Computed values

rev-vdW-DF2//r²SCAN+rVV10 gives the reaction MnBr* + Cl* + HBr(g) → MnBr2* + HCl(g) at a top Mn atom (originally bonded to 5 Cl) on MnCl$_{2}$(10$\bar{1}$4) surface (cell area 1.58 nm²) (remark: not checked against measurements) a ligand uptake energy (negative = exothermic) of -0.09 eV. r²SCAN+rVV10 gives silicon (100)-(2×1) with a single bromine on each dimer atom, after 3.4 Br per nm² are replaced by fluorine (cell area 1.18 nm²) a mean net atomic charge (Bader) of added F with 1 Si neighbours of -0.88 e and an average F–Si bond length of added F bonded to 1 Si of 1.601 Å. ωB97X-D3(BJ) predicts that the transition state for the protolysis reaction Ga(CH$_{3}$)$_{3}$ + CH$_{3}$CH(CH$_{3}$)OH → Ga(CH$_{3}$CH(CH$_{3}$)O)(CH$_{3}$)$_{2}$ + CH$_{4}$ in the gas phase (singlet PES) has a forming H–C bond length of 1.43 Å and a Mayer's bond order for the nascent hydrogen-carbon bond of 0.45. rev-vdW-DF2 predicts that a bilayer of GaSe-type GaInSe2 (Se-In-Ga-Se from the bottom) on GaSe-type GaInSe2 (Se-Ga-In-Se from the bottom) sliding from AbbA BccB to AbbA CaaC stacking (sites lettered from the bottom, anions in capitals) (remark: not checked against measurements; sensitive to the choice of valence shells) has a line energy of a shear domain wall in the Frenkel-Kontorova model of 0.617 eV/nm, a γ$_{DW}$ (tensile, Frenkel-Kontorova) of 1.006 eV/nm and a tensile DW width (FK model) of 6.29 nm.